{"formula": "ZnCl adsorbed on Ir(111)", "xc": "RPBE//rev-vdW-DF2", "remark": "the same calculation in rev-vdW-DF2 missed its lab check", "formation energy, ΔE_form, using solid Zn, HCl gas and H2 gas as references [eV]": -1.60}
{"formula": "self-trapped holes (a peroxide at charge +2) in amorphous In-Zn oxide (In:Zn = 1:2)", "case": "on atoms within a few Å of an O site at the top of the valence band, originally bonded to Zn at 1.87 Å, Zn at 1.90 Å, Zn at 1.92 Å, Fermi level at the conduction band minimum, against the perfect film", "xc": "HISS", "remark": "a learned potential made the glass; not checked against measurements, and a related check on crystals missed; one site in one model", "formation energy in charge state +2 [eV]": 3.30}
{"formula": "interstitial O in amorphous InGaZnO4 of low density (4.75 g/cm³)", "case": "at a site where it rests at charge 0 as a peroxide ion, with O bonded to In at 2.17 Å, In at 2.25 Å, and O bonded to Zn at 2.09 Å, In at 2.16 Å, Fermi level at the conduction band minimum, against ½O2", "xc": "r2SCAN", "remark": "a learned potential made the glass; not checked against measurements, and a related check on crystals missed; a single hole may be bound too weakly; one site in one model; includes a lasting rearrangement of the glass", "formation energy in charge state -1 [eV]": -0.36}
{"formula": "Al(iPr-amd)I adsorbed on Al/Co-terminated CoAl(110)", "case": "iPr-amd: N,N'-diisopropylacetamidinate", "xc": "rev-vdW-DF2", "remark": "this method missed its lab check; a bond is so stretched that an adsorbate may be little more than its pieces; some starts fell apart, so it may be short-lived", "ΔE_f (vs. Al(s), CH4(g), NH3(g), HI(g), H2(g)) [eV]": 1.50}